When SiAsN in P2_13, #198 is calculated with PET-OMAD-S (machine-learned potential), the mean atomic volume is 12 Å³ per atom.
When Al2Sn4O11 in P-1 is calculated with SCAN+rVV10, the mean atomic volume is 12 Å³ per atom.
We ran GGA-PBEsol on Sc2HfN3 in Immm, #71 and found that its mean atomic volume is 11 Å³ per atom.
When Fr6O2IBr in P-6m2, #187 is calculated with PET-MAD-S 1.6+D3(BJ) (machine-learned potential), the mean atomic volume is 41 Å³ per atom.